Computed values

formula, space group, system, method, remark, result, measured
KAuCdS2, P2/c, -, r2SCAN, -, lowest optical-branch frequency at the BZ center (negative for an imaginary mode) 43.91 cm⁻¹; average electronic part of the relative permittivity 4.644; orientationally averaged refractive index in the long-wavelength limit 2.155, -
SiSSe, C2/m, at 3 GPa, LDA, doubtful: it relaxed to a cell whose proportions differ from the given one's by over 8%, atomic volume 22 A^3/atom, -
FNa₂O₂Rh, "P3̄m1, no. 164", -, PBEsol, -, E_f -1.7 eV atom⁻¹, -
ordered LaRuGe₀.₅Si₀.₅, "P4mm, no. 99", at a pressure of 4 GPa, r2SCAN, without LO-TO splitting, highest optical phonon frequency at Γ 352 cm⁻¹, -
LaAuSi, I-4m2, -, PBEsol, -, elastic stiffness coefficient c33 179.9 GPa; elastic stiffness coefficient c44 38.17 GPa; intraband plasma frequency ωp (isotropic average) 2.865 eV; Drude ħω_p (ab-plane component) 3.146 eV; c-axis unscreened plasma energy 2.198 eV; ⟨ρλ⟩ (orientational average) 20.53 10⁻¹⁶ Ω m², -
Ag-Al compound Ag₂Al, "C2/m, no. 12", -, PBEsol, -, lowest optical-branch frequency at the BZ center (negative for an imaginary mode) 66.39 cm⁻¹, -
Cu₂PbTe₃ (copper lead telluride), "Cm, no. 8", -, r2SCAN, -, atomic volume 30 A^3/atom, -
MgAgPdZn, F-43m, -, MACE-MPA-0 (machine-learned potential), -, lowest optical-branch frequency at the BZ center (negative for an imaginary mode) 95.72 cm⁻¹, -
Ti2MoAl5, Pmmm, -, MS-PBEl, -, E_f -0.3 eV atom⁻¹, -
Zr4SeS, C2/m, -, r2SCAN, -, volumetric mass density 6.213 g/cc; average nearest-neighbour interatomic distance 2.695 Å; a-axis length 24.96 Å; b 3.479 Å; unit cell dimension c 6.037 Å; conventional-cell β 103.9 °, -
Zn₂VO₄ (zinc vanadium oxide), "C2/m, no. 12", -, HISS, doubtful, calculated energy band gap 4.1 eV, -
Pd2PtAu, P4/mmm, -, PBEsol, -, density of states N(E) averaged over approximately EF ± 0.2 eV 1.569 states/eV per atom; mean magnitude of the group velocity on the Fermi surface 2.683 10⁵ m/s; Hill shear modulus 51.79 GPa; polycrystalline Young's modulus (Hill) 143.8 GPa; elastic stiffness coefficient c11 306.7 GPa; elastic stiffness coefficient c12 148.1 GPa, -
YCuNiGe₂ (yttrium copper nickel germanide), "I4̄m2, no. 119", -, WC, -, calculated energy band gap 0.0 eV, -
Fe-Al compound Fe₇Al₂, "P3̄m1, no. 164", at a pressure of 6 GPa, CHGNet 0.3.0 (machine-learned potential), without LO-TO splitting, highest optical phonon frequency at Γ 313 cm⁻¹, -
Cs3VO4, I-42m, -, r2SCAN, without LO-TO splitting, highest optical phonon frequency at Γ 823 cm⁻¹, -
Zr-Pd-Pt compound ZrPdPt₇, "Fmm2, no. 42", -, r2SCAN+SOC, -, E_f -0.5 eV atom⁻¹, -
ordered SiS₀.₅Se₁.₅, "Cm, no. 8", -, G0W0+BSE, -, lowest direct exciton binding energy 0.649 eV; refractive index at 589 nm including excitonic effects 2.274, -
LaNbO4, I41/a, -, r2SCAN, -, E_f -3.4 eV atom⁻¹, -
cinnabar cadmium telluride, "P3₁21, no. 152", (101̄0)-plane biaxial strain: -1.2%, r2SCANh, -, calculated energy band gap 1.2 eV, "unstrained CdTe (β, F-43m): band gap 1.44 eV (300 K)"
La-Cd-Cu compound La₂CdCu, "Pm, no. 6", cell parameters taken from La₂AuCu, PBEsol, -, average nearest-neighbour interatomic distance 2.914 Å; mean bond length between the Cd site and its 9 nearest neighbours 3.076 Å, -
K2Rb2SSe, P4mm, -, PET-OMat-S (machine-learned potential), -, atomic volume 38 A^3/atom, -
Mg-Ru-In compound Mg₆RuIn₂, "P6̄2m, no. 189", -, MACE-MPA-0 (machine-learned potential), -, elastic stiffness coefficient c44 14.37 GPa; polycrystalline Poisson's ratio ν (Hill average) 0.302; aggregate compressional wave velocity VP 4.171 km/s; vt (polycrystal) 2.219 km/s; Debye temperature from elastic constants 266.9 K, -
Zr₂HfN (zirconium hafnium nitride), "Immm, no. 71", -, HSE06, -, calculated energy band gap 0.0 eV, -
Fe6InSi, P4/mmm, -, PBEsol, -, bulk modulus K 196 GPa, -
V-W-Ir-Cu compound VWIrCu, "Pmmm, no. 47", -, r2SCAN, -, calculated energy band gap 0.0 eV, -
KMgPCl6, P312, -, PET-MAD-S 1.6 (machine-learned potential), -, Hill shear modulus 7.74 GPa; polycrystalline Young's modulus (Hill) 20.51 GPa; elastic stiffness coefficient c11 39.19 GPa; elastic stiffness coefficient c12 24.67 GPa; elastic stiffness coefficient c13 12.25 GPa; elastic stiffness coefficient c33 19.03 GPa, -
Hf₄NbVC₆ (hafnium niobium vanadium carbide), "C2/m, no. 12", -, PET-OMat-S (machine-learned potential), -, Hill shear modulus 171.7 GPa; polycrystalline Young's modulus (Hill) 417.5 GPa; polycrystalline Poisson's ratio ν (Hill average) 0.216; aggregate compressional wave velocity VP 6.576 km/s; vt (polycrystal) 3.958 km/s; Debye temperature from elastic constants 573.3 K, -
Ti-Ni-Co compound TiNiCo₅, "P4/mmm, no. 123", cell parameters taken from TiNiPt₅, PBEsol, doubtful, calculated energy band gap 0.0 eV, -
In₃GaAl₂N₆ (indium gallium aluminum nitride), "P3m1, no. 156", (0001)-plane biaxial strain: -2.4%, optPBE-vdW, -, E_strained − E_unstrained 15.19 meV/atom; avg. in-plane stress (+ = tension) -7.676 GPa, -
Cu₄As (copper arsenide), "I4/m, no. 87", under uniaxial strain of -2.4% in the [110] direction, PBEsol, -, atomic volume 12 A^3/atom, -
Ta2MnFeRu4, I4/mmm, -, PBEsol, -, polycrystalline Poisson's ratio ν (Hill average) 0.315; aggregate compressional wave velocity VP 5.479 km/s; vt (polycrystal) 2.848 km/s; Debye temperature from elastic constants 391.9 K, -
CdIn4P4Se, R3m, -, PET-OMAD-S (machine-learned potential), -, atomic volume 26 A^3/atom, -